Computed values

Task: estimate the DD-PBE0 on HSE06 geometries result for the Ca–In complex (Ca<sub>Ga</sub>–In<sub>Ga</sub>) in wurtzite gallium mononitride [#186] (charge 0, spin 1/2, about C1 symmetry, nucleus: Ga with 4 N at 1.93 to 1.96 Å, 1.96 Å from the atom with the most spin) (remark: the isotropic part lacks core polarization).
Answer: ⁶⁹Ga isotropic hyperfine coupling -90.6 MHz and ⁶⁹Ga anisotropic hyperfine parameter b (A∥ = a + 2b) 1.66 MHz

Task: estimate the r2SCAN on HSE06 geometries result for a substitutional Ti impurity at the Ga site (Ti<sub>Ga</sub>) in beta-gallium sesquioxide (charge 0, spin 1/2, on the Ga site with 6 O at a mean 2.00 Å, about Cs symmetry, nucleus: Ga with 4 O at 1.82 to 1.86 Å, 3.32 Å from the atom with the most spin, mean of 2 alike) (remark: rough, as it's sensitive to the k-mesh; the isotropic part lacks core polarization; in a test radical the isotropic part was over 25% off the all-electron value).
Answer: ⁶⁹Ga isotropic hyperfine coupling 44.1 MHz and ⁶⁹Ga anisotropic hyperfine parameter b (A∥ = a + 2b) 1.29 MHz